DFT results

Q: What does transition-state theory on rev-vdW-DF2//r²SCAN+rVV10 give for the reaction CCTBA → Co2(CO)5(C6H10)* + CO (CCTBA = dicobalt hexacarbonyl tert-butylacetylene) on NH₂/NH-terminated amorphous Si₃N₄ (4.3 NH₂/nm², 4.3 NH/nm²) (1.16 nm² surface unit cell, gas-phase pressure of 10 Pa) (remark: not checked against measurements; a lower, reacted state exists; its edge-sharing tetrahedra may be unusually reactive; one patch of a glass that a learned potential made; the reference surface relaxed to a lower form; the slab has a lower form)?
A: The Arrhenius activation energy of desorption of the gaseous product (250 °C) is 0.13 eV and the log10 of the rate constant of desorption of the gaseous product in s⁻¹ (250 °C) is 12.8.

Task: estimate the transition-state theory on r²SCAN+rVV10 result for the reaction O-H* + Ru(acac)2(CO)2 → O-Ru(acac)(CO)2* + Hacac (Ru(acac)2(CO)2 = bis(acetylacetonato)dicarbonylruthenium) at a full inhibitor layer of acetic acid (bound by AcOH + OH* → C2H3O2* + H2O; 0.7 per nm²) on methylated amorphous SiO₂ as a model for SiOCH, with 2.8 Si–CH₃ nm⁻² and 1.4 OH nm⁻² (1.45 nm² surface unit cell, gas-phase pressure of 10 Pa) (remark: not checked against measurements; one patch of a glass that a learned potential made; the slab may have a lower form; with estimated vibrations).
Answer: Arrhenius activation energy of desorption of the gaseous product (250 °C) 0.85 eV, log10 of the prefactor of desorption of the gaseous product in s⁻¹ (250 °C) 18.8 and log10 of the rate constant of desorption of the gaseous product in s⁻¹ (250 °C) 10.7

Task: estimate the transition-state theory on r²SCAN+rVV10 result for the reaction [C4H9S]* + MoCl5 → Cl* + [C4H9S]MoCl4 at a full inhibitor layer of butanethiol (bound by BuSH + OH* → C4H9S* + H2O; 3.8 per nm²) on amorphous RuO₂ film on Ru(0001) bearing 3.8 OH/nm² (model of the native oxide on Ru) (1.57 nm² surface unit cell, gas-phase pressure of 10 Pa) (remark: not checked against measurements; its electronic state is in doubt; one patch of a glass that a learned potential made; with estimated vibrations).
Answer: Arrhenius activation energy of desorption of the gaseous product (400 °C) 1.59 eV, log10 of the prefactor of desorption of the gaseous product in s⁻¹ (400 °C) 20.8 and log10 of the rate constant of desorption of the gaseous product in s⁻¹ (400 °C) 8.9

Q: What does transition-state theory on optB88-vdW//r²SCAN+rVV10 give for the reaction [C6H5N]H* + Hf(OiPr)4 → [C6H5N]Hf(OiPr)3* + iPrOH (Hf(OiPr)4 = tetraisopropoxohafnium) at a full inhibitor layer of aniline (bound by aniline → C6H6N* + ½ H2; 2.7 per nm²) on clean W(110) surface (1.48 nm² surface unit cell, gas-phase pressure of 10 Pa) (remark: not checked against measurements; the separated products may be too high; with estimated vibrations)?
A: The Arrhenius activation energy of desorption of the gaseous product (250 °C) is 1.04 eV and the log10 of the rate constant of desorption of the gaseous product in s⁻¹ (250 °C) is 6.7.